Simulation summary

Q: What does HSE06 hybrid DFT give for a (100)-oriented ordered CdS0.4Se0.6 surface [I-4m2, #119] (8.5 Å film)?
A: The mean distance to the nearest neighbour is 2.548 Å, the distance between the film's outermost nuclei is 7.102 Å and the shortest distance between two atoms is 2.479 Å.

Q: What does HSE06+D3 give for a freestanding sheet of InSbSeTe2 [R-3m, #166] (1 layer)?
A: The mean distance to the nearest neighbour is 2.912 Å, the height between the outermost atoms is 6.747 Å and the lattice constant a is 4.170 Å.

Q: What does r2SCAN meta-GGA give for a (010)-oriented SrPt2SnAs surface [P2_1/m, #11] (4.5 Å film)?
A: The mean distance to the nearest neighbour is 2.636 Å, the distance between the film's outermost nuclei is 2.599 Å and the shortest distance between two atoms is 2.480 Å.

Q: What does r2SCAN meta-GGA give for a (100)-oriented Li2TlMnBr6 surface [P-1, #2] (20.8 Å film)?
A: The mean distance to the nearest neighbour is 2.584 Å, the distance between the film's outermost nuclei is 19.98 Å and the shortest distance between two atoms is 2.425 Å.

Q: What does r2SCAN meta-GGA give for the (001) surface of Pd4Te [P-421c] (11.5 Å film)?
A: The mean distance to the nearest neighbour is 2.604 Å, the distance between the film's outermost nuclei is 9.719 Å and the shortest distance between two atoms is 2.584 Å.

Task: estimate the r2SCAN meta-GGA result for a (110)-oriented RuNi2Cu surface [P4/mmm, #123] (7.3 Å film).
Answer: mean distance to the nearest neighbour 2.444 Å, distance between the film's outermost nuclei 5.353 Å and shortest distance between two atoms 2.422 Å

Task: estimate the HSE06 hybrid DFT result for the (100) surface of BeCdSe2 [Pna21] (6.7 Å film).
Answer: mean distance to the nearest neighbour 2.267 Å, distance between the film's outermost nuclei 5.112 Å and shortest distance between two atoms 2.110 Å

Task: estimate the r2SCAN meta-GGA result for the (100) surface of LuZnSn2 [P4/nmm] (4.3 Å film).
Answer: mean distance to the nearest neighbour 2.799 Å, distance between the film's outermost nuclei 3.169 Å and shortest distance between two atoms 2.663 Å

Q: What does DFT (PBEsol) give for the (100) surface of EuAu2Ge2 [I4/mmm] (6.6 Å film)?
A: The mean distance to the nearest neighbour is 2.691 Å, the distance between the film's outermost nuclei is 4.913 Å and the shortest distance between two atoms is 2.530 Å.

Task: estimate the r2SCAN meta-GGA result for the (110) surface of Nb5WMn4 [P4/mmm] (6.5 Å film).
Answer: mean distance to the nearest neighbour 2.642 Å, distance between the film's outermost nuclei 4.727 Å and shortest distance between two atoms 2.594 Å

Task: estimate the r2SCAN+D3(BJ) result for a sheet of Sn5S8Se2 [C2/m] (2 layers).
Answer: mean distance to the nearest neighbour 2.582 Å, height between the outermost atoms 9.308 Å and mean spacing of the layers 6.026 Å

Q: What does DFT (PBEsol) give for a (110)-oriented AgAs2 surface [P2_1/c, #14] (11.9 Å film)?
A: The mean distance to the nearest neighbour is 2.470 Å, the distance between the film's outermost nuclei is 11.53 Å and the shortest distance between two atoms is 2.359 Å.

Q: What does r2SCAN meta-GGA give for a (110)-oriented RuCuGa2 surface [P4/mmm, #123] (6.6 Å film)?
A: The mean distance to the nearest neighbour is 2.570 Å, the distance between the film's outermost nuclei is 4.585 Å and the shortest distance between two atoms is 2.512 Å.

Q: What does r2SCAN meta-GGA give for a (001)-oriented Ru5PdGa6 surface [Immm, #71] (12.7 Å film)?
A: The mean distance to the nearest neighbour is 2.566 Å, the distance between the film's outermost nuclei is 10.85 Å and the shortest distance between two atoms is 2.519 Å.

Q: What does DFT (PBEsol) give for a (110) thin film of Ti3RhPt2 (about 8 Å thick ({110} on the underlying tetragonal axes), with Pd for the outermost Pt)?
A: The mean distance to the nearest neighbour is 2.639 Å, the height between the outermost atoms is 6.181 Å and the distance from a replaced site to the nearest atom of the rest of the film is 2.670 Å.

Task: estimate the r2SCAN meta-GGA result for a (11-20)-oriented MgSc2O surface [R3m, #160] (4.8 Å film).
Answer: mean distance to the nearest neighbour 2.338 Å, distance between the film's outermost nuclei 3.255 Å and shortest distance between two atoms 2.032 Å

Task: estimate the r2SCAN meta-GGA result for a (010)-oriented WIrRh surface [P2_1/m, #11] (8.7 Å film).
Answer: mean distance to the nearest neighbour 2.608 Å, distance between the film's outermost nuclei 6.482 Å and shortest distance between two atoms 2.590 Å

Q: What does DFT (PBEsol) give for a (11-20) film of MgCu2Se2 (about 8 Å thick (on the ordered crystal's own axes), with Te for the outermost Se)?
A: The mean distance to the nearest neighbour is 2.463 Å, the height between the outermost atoms is 6.759 Å and the distance from a replaced site to the nearest atom of the rest of the film is 2.530 Å.

Task: estimate the r2SCAN meta-GGA result for a (11-20)-oriented IrRh2Pt surface [R-3m, #166] (6.8 Å film).
Answer: mean distance to the nearest neighbour 2.588 Å, distance between the film's outermost nuclei 5.270 Å and shortest distance between two atoms 2.537 Å

Task: estimate the DFT (PBEsol) result for a (10-11) film of BaGa3 (about 7 Å thick, with Ge for the outermost Ga).
Answer: mean distance to the nearest neighbour 2.773 Å, height between the outermost atoms 5.731 Å and distance from a replaced site to the nearest atom of the rest of the film 2.621 Å

Q: What does r2SCAN meta-GGA give for a (100)-oriented La2Pd2Sn surface [P4/mbm, #127] (11.7 Å film)?
A: The mean distance to the nearest neighbour is 2.918 Å, the distance between the film's outermost nuclei is 10.32 Å and the shortest distance between two atoms is 2.779 Å.

Task: estimate the DFT (PBEsol) result for a (100)-oriented BaFeP surface [P4/nmm, #129] (11.4 Å film).
Answer: mean distance to the nearest neighbour 2.461 Å, distance between the film's outermost nuclei 10.24 Å and shortest distance between two atoms 2.136 Å

Q: What does r2SCAN meta-GGA give for a (110)-oriented HfCu4Zn4 surface [I4/mmm, #139] (11.9 Å film)?
A: The mean distance to the nearest neighbour is 2.584 Å, the distance between the film's outermost nuclei is 9.960 Å and the shortest distance between two atoms is 2.506 Å.

Q: What does r2SCAN meta-GGA give for the (010) surface of La3Au2Si4 [C2/m] (4.2 Å film)?
A: The mean distance to the nearest neighbour is 2.608 Å, the distance between the film's outermost nuclei is 2.277 Å and the shortest distance between two atoms is 2.371 Å.

Task: estimate the DFT (PBEsol) result for the (110) surface of Au8Ga2Sb [C2/m] (3.7 Å film).
Answer: mean distance to the nearest neighbour 2.500 Å, distance between the film's outermost nuclei 2.656 Å and shortest distance between two atoms 2.411 Å

Q: What does r2SCAN meta-GGA give for a (100)-oriented La2ScGe2 surface [P4/mbm, #127] (14.9 Å film)?
A: The mean distance to the nearest neighbour is 2.883 Å, the distance between the film's outermost nuclei is 14.02 Å and the shortest distance between two atoms is 2.576 Å.

Q: What does r2SCAN meta-GGA give for a (11-20)-oriented Y4PtZn2Al surface [R-3m, #166] (5.0 Å film)?
A: The mean distance to the nearest neighbour is 2.891 Å, the distance between the film's outermost nuclei is 3.207 Å and the shortest distance between two atoms is 2.786 Å.

Task: estimate the r2SCAN meta-GGA result for a (010)-oriented Sr2AgAl surface [P2_1/m, #11] (11.6 Å film).
Answer: mean distance to the nearest neighbour 2.950 Å, distance between the film's outermost nuclei 9.397 Å and shortest distance between two atoms 2.535 Å

Task: estimate the DFT (PBEsol) result for a (010)-oriented La3Mn2N5 surface [Immm, #71] (7.5 Å film) (remark: not the ground state).
Answer: mean distance to the nearest neighbour 2.031 Å, distance between the film's outermost nuclei 6.392 Å and shortest distance between two atoms 1.697 Å

Task: estimate the r2SCAN meta-GGA result for a (010)-oriented Sc6Zn5Si surface [Cmmm, #65] (14.0 Å film).
Answer: mean distance to the nearest neighbour 2.825 Å, distance between the film's outermost nuclei 11.96 Å and shortest distance between two atoms 2.794 Å

Q: What does r2SCAN meta-GGA give for a (10-10)-oriented Hf4CN3 surface [P-3m1, #164] (10.9 Å film)?
A: The mean distance to the nearest neighbour is 2.221 Å, the distance between the film's outermost nuclei is 9.716 Å and the shortest distance between two atoms is 2.163 Å.

Q: What does HSE06 hybrid DFT give for a (010)-oriented ordered Hg0.5Zn0.5S0.5Se0.5 surface [Pm, #6] (18.1 Å film)?
A: The mean distance to the nearest neighbour is 2.418 Å, the distance between the film's outermost nuclei is 16.57 Å and the shortest distance between two atoms is 2.273 Å.